First-principles data

single-layer In₂S₃ with an α-In₂Se₃-type structure, uniform polarization reversal at fixed lattice, starting with the fourfold metal below and sixfold above, s is the path length over all atoms / r2SCAN+rVV10 (remark: not checked against measurements) / electrostatic potential offset of the upper vacuum from the lower vacuum at path coordinate s = 5.43 Å 1.64 V